First-principles data

With r2SCAN, we obtain for a (2 1 0)-oriented surface of AgRh2S4 [#227] a surface energy per unit area of 0.91 J m⁻². With r2SCAN, we obtain for a (1 1 -2)-oriented surface of BaSnO2 [#15] a surface energy per unit area of 0.33 J m⁻². With r2SCAN+rVV10, we obtain for a (0 0 1)-oriented surface of AgBi3S5 [#12] (remark: may be polar) a surface energy per unit area of 0.50 J m⁻². Calculations on a (1 0 0)-oriented surface of Ni2SiO4 [#227] (different surface termination) with r2SCAN+U (remark: may be polar) yield a surface energy per unit area of 2.41 J m⁻². With r2SCAN, we obtain for a (10-10)-oriented surface of Co3GaPb2 [#191] a surface energy per unit area of 0.61 J m⁻². With r2SCAN, we obtain for a (1 1 1)-oriented surface of Zr2BeSi [#11] a surface energy per unit area of 1.99 J m⁻². With r2SCAN+rVV10, we obtain for a (1 1 3)-oriented surface of SbTe2 [#12] a surface energy per unit area of 0.33 J m⁻². Calculations on a (10-17)-oriented surface of GeSb2Te4 [#160] with r2SCAN+D4 (remark: may be polar) yield a surface energy per unit area of 0.36 J m⁻². Calculations on the (100) surface of NaCdGe [P21/c] with r2SCAN yield a surface energy per unit area of 0.48 J m⁻². With r2SCAN, we obtain for a (0 1 0)-oriented surface of Ca3Ga2N4 [#15] a surface energy per unit area of 1.14 J m⁻². With r2SCAN, we obtain for a (1 0 -1)-oriented surface of Nb3NiSi3 [#12] (non-spin-polarized) a surface energy per unit area of 2.31 J m⁻². With PBEsol, we obtain for the (11-21) surface of Sr5Bi3 [P63/mcm] a surface energy per unit area of 0.60 J m⁻². Calculations on a (0001)-oriented surface of Sc3CrO6 [#148] with r2SCAN+U (remark: may be polar) yield a surface energy per unit area of 1.75 J m⁻². With r2SCAN, we obtain for a (11-24)-oriented surface of BaAuAs [#194] a surface energy per unit area of 0.62 J m⁻². With r2SCAN, we obtain for the (310) surface of Hf2ZrGe2 [P4/mbm] a surface energy per unit area of 1.98 J m⁻². With r2SCAN, we obtain for a (0 1 0)-oriented surface of Cs16CaHg7I8Br24 [#8] a surface energy per unit area of 0.09 J m⁻². With r2SCAN, we obtain for a (0 0 1)-oriented surface of Pd8Ga2Te [#123] a surface energy per unit area of 1.07 J m⁻². Calculations on the (011) surface of Nb3N [Pnma] with r2SCAN yield a surface energy per unit area of 2.74 J m⁻². Calculations on a (2 1 0)-oriented surface of Eu3CdO [#221] with r2SCAN yield a surface energy per unit area of 0.74 J m⁻². With r2SCAN, we obtain for a (1 0 0)-oriented surface of Ca2GeO4 [#62] a surface energy per unit area of 0.98 J m⁻². Calculations on a (0 0 1)-oriented surface of CaIn2S4 [#62] with r2SCAN+rVV10 yield a surface energy per unit area of 0.74 J m⁻². Calculations on the (111) surface of chalcopyrite BeSnAs2 [I-42d] with r2SCAN+rVV10 (remark: may be polar) yield a surface energy per unit area of 1.07 J m⁻². Calculations on the (301) surface of LaAl11 [I41/amd] with r2SCAN yield a surface energy per unit area of 0.96 J m⁻². With r2SCAN, we obtain for a (3 0 1)-oriented surface of TiMo2B2 [#127] a surface energy per unit area of 3.37 J m⁻².